First-principles data

Calculations on NiO [Fm-3m] (temperature: 300, grain: 20) with Boltzmann equation in the hybrid HSE06 yield an average phonon broadening relative to mode frequency at 300 K from the BTE with the HSE06 hybrid functional of 1.52 % and a wave-like tunneling fraction of κ$_L$ at 300 K from the Boltzmann transport equation with HSE06 of 0.36 %.
With Boltzmann equation in the hybrid HSE06, we obtain for Pd$_3$CuO$_4$ [Pmna, #53] (temperature: 300) an average phonon broadening relative to mode frequency at 300 K from the BTE with the HSE06 hybrid functional of 0.40 % and a wave-like tunneling fraction of κ$_L$ at 300 K from the Boltzmann transport equation with HSE06 of 0.41 %.